Calculations on trigonal Cs3RbHg2Cl8 (space group #164) with r²SCAN+rVV10 yield a me* of 0.65 m_0.
Calculations on trigonal MgGa2H2F6 (space group #164) with r²SCAN with spin–orbit coupling yield a spin-splitting energy ΔE (VB) of 0.00 meV, a spin-splitting coefficient αVB of 0.00 eV Å, a SOC-induced conduction-band spin splitting of 0.00 meV and a conduction band spin splitting parameter αc of 0.00 eV Å.
With r²SCAN+rVV10, we obtain for monoclinic Ba2Rh (space group #12) a volume magnetization μ0M of 0.015 T and a degree of spin polarisation at the Fermi energy of -5 %.
Calculations on tetragonal VNi4Al3 (space group #123) with r2SCAN meta-GGA yield a N_3d(EF) of V in states/(eV·V atom) of 1.31, a N_3d(EF) of Ni in states/(eV·Ni atom) of 0.50 and a N_3p(EF) of Al in states/(eV·Al atom) of 0.19.
Calculations on monoclinic Zn2As2O7 (space group #15) with r2SCAN meta-GGA yield an elastic stiffness constant C46 of -3.5 GPa.
With r2SCAN meta-GGA, we obtain for Ca3HfTa3N8 (space group R-3m) a Ta–N nearest-neighbor distance of 2.12 Å, a Hf–N nearest-neighbor distance of 2.17 Å and a Ca–N nearest-neighbor distance of 2.43 Å.
With r2SCAN meta-GGA, we obtain for tetragonal Na5Sm4Si4O16F (space group #82) an elastic stiffness constant C16 of -2.4 GPa.
With r2SCAN meta-GGA, we obtain for hexagonal V4AuSnC2 (space group #187) a N_3d(EF) of V in states/(eV·V atom) of 0.88, a N_5d(EF) of Au in states/(eV·Au atom) of 0.25, a N_5s(EF) of Sn in states/(eV·Sn atom) of 0.084, a N_5p(EF) of Sn in states/(eV·Sn atom) of 0.18 and a N_2p(EF) of C in states/(eV·C atom) of 0.077.
With r2SCAN meta-GGA, we obtain for Sc2Co3Ru (space group P63/mmc) a ⟨V_Bader⟩(Sc) of 10.6 Å³, a ⟨V_Bader⟩(Co) of 14.8 Å³ and a ⟨V_Bader⟩(Ru) of 20.3 Å³.
With r2SCAN meta-GGA, we obtain for tetragonal Fe6AlGe (space group #123) a magnetization M of 1.9 Bohr magnetons per atom.
With r²SCAN+U+rVV10 shifted to the HSE06 gap, we obtain for monoclinic CsCoScCl6 (space group #5) a RI at 589 nm (along c) of 1.72, a 589 nm index of refraction with vibration direction approximately normal to (100) of 1.73 and a RI at 589 nm (vibration direction 3° from b) of 1.73.
Calculations on tetragonal Sr2Pd4PtSb3 (space group #115) with r2SCAN meta-GGA yield a per-atom electron population of the occupied Pd(4d) states of 9.4, a mean energy of the filled palladium 4d states measured from the Fermi level of -3.22 eV, a per-atom electron population of the occupied Pt(5d) states of 9.3, a mean energy of the filled platinum 5d states measured from the Fermi level of -2.36 eV, a per-atom electron population of the occupied Sb(5s) states of 1.6 and a mean energy of the filled antimony 5s states measured from the Fermi level of -9.87 eV.
Calculations on TaV (space group Cmcm) with r2SCAN meta-GGA yield an interband contribution to ε2 at 0.5 eV of 60, an interband contribution to ε2 at 0.75 eV of 51, an interband contribution to ε2 at 1 eV of 45, an interband contribution to ε2 at 1.25 eV of 41, an interband contribution to ε2 at 1.5 eV of 39 and an interband contribution to ε2 at 2 eV of 40.
With r2SCAN meta-GGA, we obtain for cubic CoIrZnAl (space group #216) a free-carrier plasma energy without interband screening of 5.08 eV, an energy of the lowest-lying plasmon of 20.31 eV, a plasmonic quality factor −ε1/ε2 at 633 nm of 0.32, a solar absorptance of an opaque sample of 38 %, a light transmittance τv of a 10 nm layer of 24 % and an average interband dielectric loss factor ε″ over the 800–2500 nm band of 30.
With HSE06 hybrid DFT, we obtain for triclinic Mg2As2O5 (space group #2) a theoretical direct band gap of 4.33 eV and a bandgap calculated with spin–orbit coupling (SOC) of 4.20 eV.
With r2SCAN meta-GGA, we obtain for monoclinic Hf4AlSi4 (space group #12) a C_abs/V of a small sphere in water (400–700 nm) of 12 μm²/μm³ and a C_abs/V of a small sphere in water (700–1350 nm) of 4.7 μm²/μm³.